crystal & space group & method & result \\
\hline
Fr$_2$WI$_6$ & Fm$\bar{3}$m & HSE06 & calculated least direct gap 1.13 eV \\
Ca$_2$LaZn$_4$ & Immm & r2SCAN & plasma frequency 3.61 eV; rms Fermi velocity 4.15 ×10⁵ m/s; resistivity times mean free path 16.8 ×10⁻¹⁶ Ω m²; lowest plasma frequency 2.58 eV; highest plasma frequency 4.52 eV; resistivity times mean free path along best axis 11.1 ×10⁻¹⁶ Ω m² \\
ScGaAl & P6$_3$/mmc & r2SCAN & resistivity times mean free path along worst axis 20.5 ×10⁻¹⁶ Ω m² \\
Ag$_9$BS$_6$ & P1 & r2SCAN & mean Bader basin volume (Ag) 18.7 Å³; mean Bader basin volume (B) 3.9 Å³; mean Bader basin volume (S) 21.3 Å³ \\
Nb6Co16Ge7 & Fm-3m & r2SCAN & states at the Fermi level 0.44 per eV per atom \\
TiV4Fe5 & P4/mmm & r2SCAN & interband ε2 (3 eV) 23; interband ε2 (5 eV) 9.5 \\
NbCoAl5 & P4/mmm & r2SCAN & field gradient Vzz (Nb) -4.64 ×10²¹ V/m²; field gradient's asymmetry (Nb) 0.00; quadrupole coupling size (Nb) 35.9 MHz; highest NQR line (Nb) 5.98 MHz; field gradient Vzz (Co) 2.99 ×10²¹ V/m²; field gradient's asymmetry (Co) 0.00 \\
Th$_2$CoB$_{10}$ & Pbam & r2SCAN & elastic constant (C11) 443 GPa; elastic constant (C12) 138 GPa; elastic constant (C13) 65.8 GPa; elastic constant (C22) 448 GPa; elastic constant (C23) 63.1 GPa; elastic constant (C33) 539 GPa \\